Calculated properties

Formula	Symmetry	System	Method	Remark	Result
HfO2	Pca21	F on O's site next to Y on Hf's site, charge +1, spin 1/2, on the O site with 3 Hf at a mean 2.10 Å, about C1 symmetry, nucleus: Y with 6 O at 2.19 to 2.36 Å and 1 F at 2.20 Å, part of the defect, 2.36 Å from the atom with the most spin	DD-PBE0 on HSE06 geometries	the electron may be partly the host's own; the isotropic part lacks core polarization	A_iso(⁸⁹Y) 1.75 MHz; Y-89 axial HFCC b (A∥ = a_iso + 2b) -0.53 MHz
amorphous In-Ga-Zn oxide (In:Ga:Zn = 2:1:3)	-	O atom (neighbours Ga at 1.84 Å (which has 4 O), In at 2.08 Å (6 O), In at 2.17 Å (6 O)), defect-free, quenched sample 6, 1 eV broadening, energy scale calibrated to ZnO's measured peak	r2SCAN with a full core hole	not checked against measurements; a learned potential made the glass	oxygen K-edge photoabsorption cross section at peak 1 of 3 1.23 Mb; O K-edge absorption cross section at the 2nd of 3 peaks 0.86 Mb; O K-edge NEXAFS cross section at the 3rd of 3 maxima 0.44 Mb
dangling bond on a silicon atom with two Si and one O nearest neighbors, in the vicinity of the HfO2/Si(001) interface	-	0.4 Å into the Si from interface 1, the upper (001) face of Si against HfO2, total charge 0, reaction: Si-H + NH3 → Si-NH2 + H2	r2SCAN+rVV10	one path at one site in one model; the products have a lower arrangement; not checked against measurements	final-state energy relative to the isolated neutral passivated site and gas-phase NH3 -0.18 eV
Cl transfer to the surface (Ti(CH3)Cl3* → Ti(CH3)Cl2* + Cl*) on the Al-terminated Al3Ti(110) slab with a preadsorbed H layer of 17.1 atoms nm⁻²	-	1.4 nm² surface supercell	r2SCAN+rVV10//rev-vdW-DF2	the same calculation in rev-vdW-DF2 missed its lab check on clean surfaces' barriers; the search may have missed a lower arrangement of the layer	reaction barrier measured from the adsorbed reactant 0.17 eV